Simulation summary

SrNiIn4 (Cmcm), r2SCAN structure, axes a < c < b / r2SCAN + Boltzmann transport with a constant mean free path (remark: this method missed its lab check; the bands' parts of the mean Hall coefficient nearly cancel, so unequal scattering could change even its sign) / ordinary Hall effect (OHE) coefficient in a weak a-axis magnetic field at 295 K (negative for electrons) -1.37 ×10⁻¹⁰ m³/C / weak-field ordinary Hall coefficient at 295 K with the magnetic field along the b axis 0.220 ×10⁻¹⁰ m³/C / low-field ordinary RH (295 K, H ∥ c) 2.06 ×10⁻¹⁰ m³/C / low-field ordinary Hall constant at 295 K, averaged over field directions (positive if hole-like) 0.303 ×10⁻¹⁰ m³/C
amorphous In-Ga-Zn oxide (In:Ga:Zn = 2:1:2), O atom (bonded to 2 In and 2 Zn; 3.43 Å from the defect) at an O vacancy holding one H (charge -1; as H on metal; the missing O was bonded to 3 In and 1 Ga; nearest metals Ga at 1.6 Å, In at 2.2 Å, In at 2.4 Å, In at 2.5 Å and Ga at 3.4 Å) / DFT (r2SCAN) (remark: such values missed their lab check; a learned potential made the glass; the structure isn't a minimum in HSE06; it may ionize in a larger cell; metals trap two of the electrons, and in HSE06 such forms are almost never as stable as charge +1) / nuclear quadrupole coupling constant C_Q of ¹⁷O 2.46 MHz / asymmetry parameter η of the electric field gradient tensor 0.77
scandium-doped wurtzite GaN (41.7% of cation sites), stress-free, one quasi-random Ga28Sc20N48 cell, single domain / DFT (r2SCAN) (remark: not checked against measurements) / e33 1.86 C m⁻² / e31 -0.53 C m⁻² / e15 -0.22 C m⁻² / thin-film piezoelectric stress constant e31,f (clamped) -1.67 C m⁻²
isolated Mo atom on free-standing monolayer 1H-MoS2 containing a tilt grain boundary of misorientation angle 21.8° made of 5- and 7-membered rings with S-S homoelemental bonds / HSE06+rVV10 on r2SCAN+rVV10 geometries (remark: the same calculation in r2SCAN+rVV10 missed its lab check) / binding energy at the most stable site, relative to the free atom (positive = bound) 7.77 eV / ΔE_min (ref. adatom on pristine sheet) -6.56 eV
Ir (Fm-3m), in hydrostatic tension / DFT (r2SCAN) (remark: past the first instability in r2SCAN) / hydrostatic stress σh (tension positive) at 8% average linear strain 47.9 GPa / hydrostatic stress σh (tension positive) at 10% average linear strain 51.2 GPa / hydrostatic stress σh (tension positive) at 12% average linear strain 52.7 GPa / hydrostatic stress σh (tension positive) at 14% average linear strain 52.7 GPa / hydrostatic stress σh (tension positive) at 16% average linear strain 51.7 GPa / hydrostatic stress σh (tension positive) at 18% average linear strain 50.0 GPa
C2H6* on Si-terminated C54-TiSi2(111) / detailed balance with unit sticking on r2SCAN+rVV10//rev-vdW-DF2 (remark: the same calculation in rev-vdW-DF2 missed its lab check on binding energies) / lg(k_des/s⁻¹) at T = 200 °C 11.9 / lg(k_des/s⁻¹) at T = 300 °C 12.1 / lg(k_des/s⁻¹) at T = 400 °C 12.2
Mo3Si (Pm-3n), free-standing 0.42 nm diameter [111] nanowire, 8 atoms per repeat, as Mo6Si2 / DFT (r2SCAN) (remark: this method missed its lab check on elements' work functions; partly reconstructed from the ideal cut; counted from a Fermi level inside its gap) / workfunction ϕ 3.92 eV
bare Ru(0001) surface versus a methylated amorphous SiO2 surface used to model SiOCH, with 2.8 Si-CH3 and 1.4 OH per nm², initial uptake of bis(ethylcyclopentadienyl)ruthenium after the inhibitor thiophene (100 Pa; a layer with a one-molecule gap in each cell wherever it stays), precursor at 10 Pa / transition-state theory on r2SCAN+rVV10 (no better than guessing on published processes) (remark: this method missed its lab check on sticking probabilities; first steps on ideal surfaces, not a film's selectivity; one patch of a glass that a learned potential made; the limits are for a further step that takes 1 s or no time; the slab may have a lower form; this approach missed its lab check on selectivity; uptake on Ru(0001) may be too high; uptake on SiOCH may be too high) / lower limit of log10 of the uptake-rate ratio Ru(0001)/SiOCH at 150 °C 18.8 / upper bound on log10 of the uptake-rate ratio, Ru(0001) to SiOCH, at 150 °C 22.8
beta-Si3N4 (P63/m), C on Si's site next to C on Si's site, charge -2, Cs symmetry, atom: one of the defect's two C, with 3 N and 1 C as neighbours / DFT (r2SCAN) (remark: further local modes may be missing) / ωE (stiffest axis, all other atoms clamped) 990 cm⁻¹ / ν̃_E (intermediate-stiffness axis, all other atoms fixed) 863 cm⁻¹ / ν̃_E (softest axis, all other atoms fixed) 787 cm⁻¹
amorphous silicon nitride with 20 at.% incorporated H (SiN:H, simulated as Si44N62H26), one N2 molecule, at one cell's lowest site, centred 2.9 Å from the nearest atom of the undisturbed glass, closest contact N to H 2.42 Å / rev-vdW-DF2 on r2SCAN+rVV10 geometries (remark: not checked against measurements; the glass is a bond-switching model; for the intact gas, which may also react with the glass) / solution energy (relative to the free gas, negative if bound) -0.36 eV
gaseous Ga(NMe2)3⁻, doublet, anion of: tris(dimethylamido)gallium / ωB97X-D3(BJ) / Hirshfeld charge on Ga 0.22 e / Hirshfeld fragment charge of each dimethylamide ligand -0.41 e / Ga Hirshfeld spin population 0.62 / Hirshfeld spin population of each N(CH₃)₂ group 0.13
an isolated pair of neutral C and F atoms, lowest electronic state found, relative to the separate atoms / scalar-relativistic PBE0 (remark: not checked against measurements) / E_int at R = 0.05 Å 11172.2 eV / E_int at R = 0.07 Å 7153.7 eV / E_int at R = 0.1 Å 4287.8 eV / E_int at R = 0.125 Å 3018.1 eV / E_int at R = 0.15 Å 2214.7 eV / E_int at R = 0.2 Å 1302.2 eV
3C-carborundum, point defect As_Si, charge +1, no free-carrier scattering, 1e20 defects/cm³ / HSE06 (partly with r2SCAN force constants) + T-matrix and Boltzmann transport (remark: the same calculation in r2SCAN missed its lab check on dopants that give free carriers; may not be converged in the phonon mesh) / lattice thermal conductivity at 300 K with defect scattering from the mass difference only 272 W/m-K
SiO2 on the Si3N4 substrate, model's 10 Si atoms bonded to three N and one O in the amorphous Si3N4 in a stack / PBEsol on HSE06 geometries (remark: atoms' shifts narrowly missed their lab check; one small model of the interface; the frozen core made Si's shifts 12% too large in test molecules) / mean initial-state ΔBE(Si 2p) relative to the a-Si3N4 interior average 0.12 eV / minimum initial-state Si 2p core-level shift relative to the mean line inside the amorphous Si3N4 -0.35 eV / highest initial-state Si 2p binding energy shift with respect to the average inside the a-Si3N4 0.49 eV
rutile tin(IV) oxide (P42/mnm), point defect Pt_Sn, charge 0, atom: O with 1 Pt at 2.03 Å and 2 Sn at 2.07 Å, 2.0 Å from the defect / HSE06 ΔSCF on r2SCAN geometries (remark: such values missed their lab check) / O 1s core-level binding energy shift from the defect-free crystal 0.10 eV
the reaction HCOOH* → COOH* + H* on Mo(110) precovered with 2.3 (Cp) per nm², 1.75 nm² cell / optB88-vdW//rev-vdW-DF2 (remark: the same calculation in rev-vdW-DF2 missed its lab check on clean surfaces' barriers; the clean surface's cell may differ in width) / coverage-induced shift of the transition-state energy from its clean-surface value, both relative to the gas phase -0.07 eV